Computed values

S on O's site next to Sr on Hf's site in monoclinic HfO2 (P21/c) (charge +2, at a 3-fold site of O, C1 symmetry, atom: the defect's S, with 2 O, 4 Hf and 1 Sr as neighbours) was studied in PBEsol at r2SCAN's lattice, where its largest wavenumber from the one-atom partial Hessian (rest of the lattice frozen) equals 532 1/cm.

Within RPBE at r2SCAN's lattice, Ta substituting for Hf complexed with N substituting for O (TaHf–NO) in ordered Hf0.5Zr0.5O2 (Pc) (polar orthorhombic phase, Hf and Zr in alternate (001) planes, charge -2, at a 4-fold site of O, C1 symmetry, atom: the defect's N, with 1 Ta, 2 Zr, 1 Hf and 4 O as neighbours) is found to have a largest wavenumber from the one-atom partial Hessian (rest of the lattice frozen) of 678 1/cm.

Within r2SCAN, F at an interstitial site complexed with F at an interstitial site (F_i–F_i) in gallium nitride GaN (charge -1, Cs symmetry, atom: the defect's F with the shorter distance to its nearest Ga, with 3 Ga and 1 N as neighbours) is found to have a largest wavenumber from the one-atom partial Hessian (rest of the lattice frozen) of 491 1/cm, a single-atom vibrational frequency along the axis of intermediate stiffness with all other atoms frozen of 367 1/cm and a single-atom vibrational frequency in the softest direction with all other atoms frozen of 300 1/cm.

Mg on Zr's site in monoclinic ZrO2 (P21/c) (charge 0, C1 symmetry, atom: the defect's O, with 1 O, 2 Zr and 1 Mg as neighbours) was studied in r2SCAN, where its largest wavenumber from the one-atom partial Hessian (rest of the lattice frozen) equals 640 1/cm, its single-atom vibrational frequency along the axis of intermediate stiffness with all other atoms frozen equals 512 1/cm and its single-atom vibrational frequency in the softest direction with all other atoms frozen equals 285 1/cm.

Within HSE06 at r2SCAN's lattice, O substituting for N (ON) in aluminum nitride AlN (charge -1, Cs symmetry, atom: the defect's O, with 3 Al as neighbours) is found to have a largest wavenumber from the one-atom partial Hessian (rest of the lattice frozen) of 688 1/cm.

Antisite Si on the C sublattice complexed with antisite C on the Si sublattice (SiC–CSi) in 4H-SiC (4H polytype, charge +1, Cs symmetry, atom: the defect's C, with 3 C and 1 Si as neighbours) was studied in r2SCAN, where its largest wavenumber from the one-atom partial Hessian (rest of the lattice frozen) equals 877 1/cm, its single-atom vibrational frequency along the axis of intermediate stiffness with all other atoms frozen equals 644 1/cm and its single-atom vibrational frequency in the softest direction with all other atoms frozen equals 585 1/cm.

A Ga vacancy complexed with O substituting for As (VGa–OAs) in gallium arsenide GaAs (charge -2, C3v symmetry, atom: the defect's O, with 3 Ga as neighbours) was studied in r2SCAN (remark: the cell may be too small), where its largest wavenumber from the one-atom partial Hessian (rest of the lattice frozen) equals 389 1/cm, its single-atom vibrational frequency along the axis of intermediate stiffness with all other atoms frozen equals 389 1/cm and its single-atom vibrational frequency in the softest direction with all other atoms frozen equals 258 1/cm.

Si on Hf's site next to a vacancy of O in HfSiO4 (I41/amd) (charge -1, C1 symmetry, atom: the defect's Si, with 3 O as neighbours) was studied in r2SCAN, where its largest wavenumber from the one-atom partial Hessian (rest of the lattice frozen) equals 456 1/cm, its single-atom vibrational frequency along the axis of intermediate stiffness with all other atoms frozen equals 424 1/cm and its single-atom vibrational frequency in the softest direction with all other atoms frozen equals 363 1/cm.

Within r2SCAN, Be on Ga's site next to S on As's site in CuAu-I ordered InGaAs2 (P-4m2) (In and Ga in alternate (001) planes (the real alloy is mostly random), charge 0, Cs symmetry, atom: the defect's Be, with 1 S and 3 As as neighbours) is found to have a largest wavenumber from the one-atom partial Hessian (rest of the lattice frozen) of 423 1/cm, a single-atom vibrational frequency along the axis of intermediate stiffness with all other atoms frozen of 414 1/cm and a single-atom vibrational frequency in the softest direction with all other atoms frozen of 306 1/cm.

A P interstitial (P_i) in indium phosphide InP (charge +3, Td symmetry, atom: the defect's P, with 4 P as neighbours) was studied in r2SCAN (remark: further local modes may be missing; may depend on the cell's size and k-points), where its largest wavenumber from the one-atom partial Hessian (rest of the lattice frozen) equals 246 1/cm, its single-atom vibrational frequency along the axis of intermediate stiffness with all other atoms frozen equals 243 1/cm and its single-atom vibrational frequency in the softest direction with all other atoms frozen equals 242 1/cm.

A B vacancy complexed with O substituting for N (VB–ON) in h-BN (at the measured lattice, charge -2, C2 symmetry, atom: the defect's O, with 2 B as neighbours) was studied in HSE06, where its largest wavenumber from the one-atom partial Hessian (rest of the lattice frozen) equals 978 1/cm.